Computed values

compound; case; functional; ⁶⁹Ga quadrupole coupling constant [MHz]; local spin population from Voronoi analysis [electrons]
hexagonal gallium(III) nitride; vacancy-P pair (V_N–P_N), charge 0, spin 1/2, about Cs symmetry, nucleus: Ga with 4 N at 1.94 to 1.96 Å, 5.57 Å from the atom with the most spin, mean of 2 alike; DD-PBE0 on HSE06 geometries; 5.42; 0.005